## Hf at an Ru site in a-Ru<sub>70</sub>Ta<sub>30</sub>, arithmetic mean over sites
PBEsol on r2SCAN geometries results
remark: not checked against measurements; a learned potential made the glass; only 2 sites gave a value; sites were chosen for an easy hop of the host's atom
barrier to hop into a neighbouring Ru vacancy: 0.17 eV

## In at an Ru site in a-Ru<sub>80</sub>P<sub>20</sub>, arithmetic mean over sites
RPBE on r2SCAN geometries results
remark: not checked against measurements; a learned potential made the glass; some hops end in hardly any well; only 2 sites gave a value; sites were chosen for an easy hop of the host's atom
barrier to hop into a neighbouring Ru vacancy: 0.51 eV